First-principles data

At the HSE06 level, platinum at the gallium position in cubic gallium phosphide (charge -2, spin 1/2, about Cs symmetry, nucleus: P with 3 Ga at 2.31 to 2.32 Å and 1 Pt at 2.33 Å, 2.33 Å from the atom with the most spin) (remark: the isotropic part lacks core polarization) shows an isotropic hfcc a(³¹P) of -14.6 MHz and a ³¹P anisotropic hyperfine coupling constant b (A∥ = a + 2b) of 4.67 MHz.

According to HSE06, the phosphorus–titanium complex (P_Si–Ti_Si) in 4H-silicon carbide (4H polytype, charge 0, spin 1/2, on the quasi-cubic site of Si and the quasi-cubic site of Si, about C1 symmetry, nucleus: P with 4 C at 1.75 to 1.83 Å, part of the defect, 3.16 Å from the atom with the most spin) (remark: the isotropic part lacks core polarization) has an isotropic hfcc a(³¹P) of 133 MHz and a ³¹P anisotropic hyperfine coupling constant b (A∥ = a + 2b) of 5.09 MHz.

At the r2SCAN on HSE06 geometries level, Sn on In's site next to a vacancy of P in zinc-blende InP [F-43m] (charge +1, spin 1/2, about Cs symmetry, nucleus: P with 3 In at 2.57 Å and 1 Sn at 2.61 Å, 4.83 Å from the atom with the most spin) (remark: this charge is never the stable one; the isotropic part lacks core polarization) shows an isotropic hfcc a(³¹P) of 75.1 MHz and a ³¹P anisotropic hyperfine coupling constant b (A∥ = a + 2b) of 8.53 MHz.